Simulation summary

With r2SCAN+rVV10, we obtain for As2 Ca6 Ni1 (No. 189) a bulk resistivity times mean free path along the axis where the product is largest of 573 ×10⁻¹⁶ Ω m².